Simulation summary

Compound & Method & Remark & Transition-state Ta–C bond length for the bond being broken [Å] & C–H distance in the transition state, forming bond [Å] & Magnitude of the imaginary frequency at the transition state in the rigid-slab approximation [cm-1] & Q_ads^TS (Bader, net) [e] & Zero-point energy correction to the forward activation energy [eV] \\
\hline
the reaction TaCp2* + H* → Ta(Cp)* + CpH* on Si-terminated TaSi2(10-12) & rev-vdW-DF2 & the saddle is only one stage's, and another may be higher; the barrier may be far too high, as the path may not begin at the reactant's lowest pose; DFT didn't follow the whole path & 2.31 & 1.76 & 531 & -0.42 & -0.09 \\